Calculated properties

At the DFT (PBEsol) level, orthorhombic Ti$_5$Si$_4$ (space group Pnma) shows a cell volume per atom of 14.8 Å3/atom.